Calculated properties

r2SCAN meta-GGA predicts that N diffusion along the Σ5 (001) twist grain boundary in bcc Mo (remark: this method missed its lab check) has an E_seg relative to the most stable bulk Mo site (negative = bound) of -2.69 eV.